DFT results

r²SCAN predicts that La on Hf's site next to S on O's site in monoclinic HfO2 (P21/c) (remark: a level of La_Hf–S_O may be missing) has a metastable (+2/+1) defect level above the top of the valence band of 0.53 eV, a metastable (+1/0) defect level above the top of the valence band of 1.75 eV and a metastable (0/-1) defect level above the top of the valence band of 1.28 eV.